Task: estimate the DFT-r2SCAN result for triclinic EuNp(PO4)2 (P-1).
Answer: enthalpy of formation -3.10 eV per atom

Task: estimate the r2SCAN+rVV10 result for triclinic C10H12BrNO4 (P-1).
Answer: electric field gradient Vzz at N -2.42 ×10²¹ V/m², nitrogen electric field gradient (EFG) asymmetry parameter 0.08, abs(CQ) for N 1.20 MHz, highest N NQR frequency 0.924 MHz, electric field gradient Vzz at Br 73.6 ×10²¹ V/m² and bromine electric field gradient (EFG) asymmetry parameter 0.01

Q: What does r2SCAN+rVV10 give for tetragonal Mg5Te4S (I-4m2)?
A: The hole effective mass in the ab plane is 0.75 m_e and the hole eff. mass (c direction) is 3.3 m_e.

Q: What does DFT-r2SCAN give for monoclinic AgAuSn2 (P21/m)?
A: The average QTAIM atomic volume of Ag is 20.4 Å3, the average QTAIM atomic volume of Au is 23.5 Å3 and the average QTAIM atomic volume of Sn is 22.6 Å3.

Task: estimate the DFT-r2SCAN result for tetragonal CoNi8Sn2S2 (I-4m2).
Answer: DOS(EF) (with SOC) 0.49 per eV per atom

Q: What does DFT-r2SCAN give for monoclinic Ca2In4Sn3 (C2/m)?
A: The spectral extent of optical hyperbolicity is 0.00 eV and the average interband contribution to Im(ε) in the 800–2500 nm range is 66.

Q: What does DFT-r2SCAN give for tetragonal Ni2RuPt (I-4m2)?
A: The enthalpy of formation is 0.04 eV per atom.

Q: What does DFT-r2SCAN give for orthorhombic Cs2LiVO4 (Cmc21)?
A: The Cs 5p PDOS per atom integrated over occupied states is 5.9, the band center ε_5p − E_VBM of occupied Cs states is -6.56 eV, the V 3d PDOS per atom integrated over occupied states is 3.0, the band center ε_3d − E_VBM of occupied V states is -2.44 eV, the O 2p PDOS per atom integrated over occupied states is 5.0 and the band center ε_2p − E_VBM of occupied O states is -1.39 eV.